Calculations on Al₅GaInP₇ (R3m) with r2SCAN yield a shear modulus (Hill average) of 48.97 GPa, a Young's modulus (Hill average) of 123.5 GPa, an elastic constant C11 of 160.3 GPa, an elastic constant C12 of 53.45 GPa and an elastic constant C13 of 43.88 GPa.
With MACE-MPA-0 (machine-learned potential), we obtain for ordered SnS₀.₂₅Se₀.₅Te₀.₂₅ (P4/mmm) a shear modulus (Hill average) of 16.39 GPa, a Young's modulus (Hill average) of 44.00 GPa, an elastic constant C11 of 73.11 GPa, an elastic constant C12 of 50.10 GPa, an elastic constant C13 of 16.43 GPa and an elastic constant C33 of 106.3 GPa.